Calculated properties

When SrEuTl4 (P-6m2) (1 + 1 superlattice) is calculated with PW91+U, the largest spin moment on one atom is 6.899 μB.